Simulation summary

Ni on Si's site near the interface of pseudomorphic Si0.75Ge0.25 on Si(001) (1.9 Å into the Si from interface 1, at a site bonded to 4 Si) was studied in HSE06 (remark: one site in one model), where its defect transition level above the valence band of Si0.75Ge0.25 for charge -1 → -2, without lattice relaxation after the transition equals 0.88 eV, its reorganization energy in the final charge state, q = -1 → -2 equals 0.12 eV, its defect transition level above the valence band of Si0.75Ge0.25 for charge -2 → -1, without lattice relaxation after the transition equals 0.64 eV, its reorganization energy in the final charge state, q = -2 → -1 equals 0.12 eV and its configuration-coordinate difference ΔQ between the -1 and -2 charge states equals 1.8 amu^½ Å.